With TASK, we obtain for an O vacancy near the interface of orthorhombic Hf0.5Zr0.5O2(100) on amorphous Al2O3 (2.3 Å into the amorphous Al2O3 from interface 1, at a site bonded to 3 Al) (remark: one site in one model; shallow levels aren't counted; a lower structure may be missing) a thermodynamically stable charge state at EF = E_VBM of orthorhombic Hf0.5Zr0.5O2 of 2 e and a lowest-formation-energy charge state at the CBM of orthorhombic Hf0.5Zr0.5O2 of 0.00 e.
Calculations on an O vacancy with added 2 H near the interface of orthorhombic Hf0.5Zr0.5O2(100) on amorphous SiO2 (5.9 Å into the orthorhombic Hf0.5Zr0.5O2 from interface 1) with HISS (remark: one site in one model; shallow levels aren't counted; the passivant doesn't stay bonded at the defect; a broken-symmetry spin state) yield a thermodynamically stable charge state at EF = E_VBM of orthorhombic Hf0.5Zr0.5O2 of 4 e and a lowest-formation-energy charge state at the CBM of orthorhombic Hf0.5Zr0.5O2 of -4 e.